1. PtPoTe (P-3m1): r2SCAN+rVV10 minimum directional plasma frequency 4.22 eV, free-carrier plasma frequency along the direction where it is highest 4.63 eV, Fermi velocity (RMS average) 6.76 10⁵ m/s, ρλ figure of merit 17.7 10⁻¹⁶ Ω m², best-axis ρλ product 17.1 10⁻¹⁶ Ω m², resistivity–mean free path product along the least favorable axis 19.0 10⁻¹⁶ Ω m²
2. BaSnN2 (R-3m): r²SCAN calculated smallest direct gap 1.30 eV
3. Mg2AlB6 (P6/mmm): r²SCAN mass per unit volume 2.85 g/cm3, E_hull (compound itself excluded from the hull) 1 meV per atom
4. ScCo3B2 (P6/mmm): r²SCAN mass per unit volume 6.69 g/cm3, E_hull (compound itself excluded from the hull) 9 meV per atom, cohesive energy (E_coh) 5.56 eV/atom, electronic DOS g(E_F) 0.34 per eV per atom
5. polonium dibromide (P21/c): r2SCAN+rVV10 Fröhlich coupling constant for electrons 1.90, binding energy of the large electron polaron 33.3 meV, Fröhlich polaron coupling constant α_h of valence-band holes 2.26, large hole polaron binding energy 41.2 meV, mean LO-phonon energy E_LO 18 meV, static relative permittivity ε_s entering the polaron model 15.5
6. yttrium trihydride (Pm-3n): r²SCAN enthalpy of formation -0.65 eV/atom [experimental value: YH3 (P-3c1): formation enthalpy -64 kcal/mol, or -0.694 eV/atom (298.15 K)]
7. K4OBr2 (C2/m): HSE calculated band gap E_g 2.80 eV
8. PtGeS (Pca21): r2SCAN with spin-orbit coupling valence-band-edge spin splitting calculated with r²SCAN 32 meV, CBM spin splitting (r2SCAN) 74 meV, valley splitting energy at the top of the valence band with the r2SCAN meta-GGA 0.000 meV
9. ZrPb (P4/mmm): r²SCAN net magnetization 0.00 μ_B/atom
10. Sc2CuBe3 (R-3m): r²SCAN mass per unit volume 3.76 g/cm3, E_hull (compound itself excluded from the hull) 60 meV per atom, cohesive energy (E_coh) 4.05 eV/atom, electronic DOS g(E_F) 0.34 per eV per atom
11. chalcopyrite BeCN2 (I-42d): r²SCAN mass per unit volume 3.34 g/cm3, cohesive energy (E_coh) 5.71 eV/atom
12. Li12Zn3Al3Sn2 (R3m): r²SCAN net magnetization 0.00 μ_B/atom
13. WMo2Te6 (P-6m2): r2SCAN+D4 E_hull (compound itself excluded from the hull) 35 meV per atom
14. Hg6(PF6)Te4F3 (R3), gap: HSE06, wavelength: 589, thickness: 500: r2SCAN with spin-orbit coupling, by independent particles and with the shift to HSE06's gap spread in the absorption edge across light polarizations with SOC 0.00 eV, optical absorption coefficient at 589 nm including spin-orbit coupling 0.00 per μm, IPA optical dielectric constant including spin-orbit interaction 3.99, V_d (with SOC) 10.8
15. magnesium molybdate (I41/amd): r²SCAN (remark: without LO-TO splitting) ω_max(Γ) 964 1/cm
16. LiBi2 (I4/mmm): r2SCAN, for the best-conducting or the mean polarisation lowest plasmon excitation energy (polarization-averaged or polarized along the best-conducting direction) 4.69 eV